DFT results

With DFT-r2SCAN, we obtain for LaPtAl2 (space group Cmcm) a N_5d(EF) of La in states/(eV·La atom) of 0.66, a N_4f(EF) of La in states/(eV·La atom) of 0.061, a N_5d(EF) of Pt in states/(eV·Pt atom) of 0.14 and a N_3p(EF) of Al in states/(eV·Al atom) of 0.30.
Calculations on BaYGaS4 (space group P2_1/m) with r2SCAN+rVV10 yield a Vzz(Ga) of 1.86 ×10²¹ V/m², a quadrupole asymmetry parameter for gallium of 0.66, a Ga NQCC (absolute value) of 7.68 MHz and a highest Ga NQR frequency of 4.10 MHz.
With r2SCAN with spin–orbit coupling, we obtain for MgBeSi2As4 (space group I-4) an energy separation between the VBM and the split-off band of 0.28 eV, a spin splitting of the valence band of 0.00 meV and a conduction-band spin splitting of 0.00 meV.
Calculations on TlInGa2F8 (space group P-3m1) with r2SCAN shifted to the HSE06 gap yield an ordinary refractive index at 589 nm of 1.56 and a refractive index along the c axis at 589 nm of 1.55.
Calculations on Li2Ba3TaO6 (space group P-3m1) with DFT-r2SCAN yield a Re εr at 633 nm wavelength of 3.4 and an imaginary part of the relative permittivity at 633 nm of 0.44.
Calculations on Co2Al (space group Cmmm) with r2SCAN with spin–orbit coupling yield a spin magnetisation of 0.95 T.
Calculations on Cs3Ca2NpSe6 (space group C2/m) with r2SCAN+rVV10 yield a minimum neptunium–selenium bond distance d_min of 2.78 Å, a minimum calcium–selenium bond distance d_min of 2.97 Å and a minimum cesium–selenium bond distance d_min of 3.53 Å.
Calculations on Y2CoAl (space group P4/mmm) with DFT-r2SCAN yield a Vzz(Y) of 0.08 ×10²¹ V/m², a quadrupole asymmetry parameter for yttrium of 0.00, a Vzz(Co) of 1.31 ×10²¹ V/m², a quadrupole asymmetry parameter for cobalt of 0.00, a Co NQCC (absolute value) of 13.3 MHz and a highest Co NQR frequency of 2.84 MHz.
Calculations on fcc lithium with DFT-r2SCAN yield an absorptive part of the interband relative permittivity at 3 eV of 0.68 and an absorptive part of the interband relative permittivity at 5 eV of 0.71.
With DFT-r2SCAN, we obtain for Y2Pd4AlSn (space group P-3m1) a volume-normalized absorption cross section of a small nanosphere in water (400–700 nm) of 27 μm²/μm³ and a volume-normalized absorption cross section of a small nanosphere in water (700–1350 nm) of 5.0 μm²/μm³.
With DFT-HSE06, we obtain for Li2Ag(CO3)2 (space group P-1) a calculated minimum direct energy gap of 2.21 eV.
Calculations on Ag4TeSe5 (space group I4/m) with DFT-r2SCAN yield a Re εr at 633 nm wavelength of 3.4 and an imaginary part of the relative permittivity at 633 nm of 20.
Calculations on Rb2CeSnS4 (space group P2/m) with r2SCAN+rVV10 yield an effective mass of electrons of 16.00 m_0.
With r2SCAN+rVV10, we obtain for C6H10N4O (space group P-1) a minimum hydrogen–nitrogen bond distance d_min of 1.01 Å, a minimum carbon–hydrogen bond distance d_min of 1.09 Å, a minimum carbon–nitrogen bond distance d_min of 1.16 Å, a minimum carbon–oxygen bond distance d_min of 1.27 Å and a nearest-neighbour spacing d(C–C) of 1.40 Å.
With DFT-r2SCAN, we obtain for Pd2PtSn (space group P4/mmm) an absorptive part of the interband relative permittivity at 0.5 eV of 33, an absorptive part of the interband relative permittivity at 0.75 eV of 33, an absorptive part of the interband relative permittivity at 1 eV of 35, an absorptive part of the interband relative permittivity at 1.25 eV of 47, an absorptive part of the interband relative permittivity at 1.5 eV of 57 and an absorptive part of the interband relative permittivity at 2 eV of 36.
Calculations on Ca2Ni21B6 (space group Fm-3m) with DFT-r2SCAN yield a normalized volume derivative of the magnetic moment, (V/M)(dM/dV) of 5.75 and a bulk modulus B of 199 GPa.
Calculations on LaMnF5 (space group C2/c) with r2SCAN+U shifted to the HSE06 gap yield a direct absorption onset at α = 1 μm⁻¹ of 5.60 eV, a calculated onset energy in excess of the band gap Eg of 0.16 eV, a direct absorption onset at α = 10 μm⁻¹ of 5.92 eV, a direct contribution to the absorption coefficient at 589 nm of 0.00 per μm and a η_max of an ideal 0.5 μm thick solar cell (direct transitions only) of 0.0 %.
With r2SCAN+rVV10, we obtain for TlHfS2Cl (space group P2_1/m) an energy separation ΔE to the next valence band of 0.40 eV.
With r2SCAN+rVV10, we obtain for Rb2KInSb2 (space group Ibam) a Bader volume averaged over Rb sites of 34.2 Å^3, a Bader volume averaged over K sites of 23.4 Å^3, a Bader volume averaged over In sites of 26.1 Å^3 and a Bader volume averaged over Sb sites of 59.7 Å^3.
Calculations on Cs3ScTa2O8 (space group P-3m1) with DFT-r2SCAN yield an ab-plane effective electron mass of 1.0 m_0 and a me* along c of 13 m_0.
With r2SCAN+rVV10, we obtain for SrSn3Se4 (space group Pm) an energy separation ΔE to the next valence band of 0.25 eV.
With DFT-r2SCAN, we obtain for Ba4Ag2O (space group P21/m) a Bader volume averaged over Ba sites of 37.7 Å^3, a Bader volume averaged over Ag sites of 54.7 Å^3 and a Bader volume averaged over O sites of 18.5 Å^3.
Calculations on CaCuGa2 (space group Cmcm) with DFT-r2SCAN yield a Cu 3d orbital occupancy per atom of 9.7, an EF-referenced center of mass of the occupied Cu 3d partial DOS of -3.59 eV, a Ga 4s orbital occupancy per atom of 1.3, an EF-referenced center of mass of the occupied Ga 4s partial DOS of -6.27 eV, a Ga 4p orbital occupancy per atom of 2.6 and an EF-referenced center of mass of the occupied Ga 4p partial DOS of -2.81 eV.
With DFT-r2SCAN, we obtain for BaZnGa (space group Imm2) a compression modulus of 31 GPa.